We ran r2SCAN on Sb incorporated on the Sn sublattice (Sb_{Sn}) in SnGe4Si [P3m1] (site fraction 1/4) (remark: doubtful) and found that its substitution energy is 0.57 eV.